Computed values

crystal	case	functional	mean NN distance [angstrom]	film thickness t from the outermost nuclear positions [angstrom]	minimum atomic pair distance r_min [angstrom]
baddeleyite (ZrO₂)	(010) slab, thickness t = 7.8 Å	DFT-LDA	2.006	6.788	1.912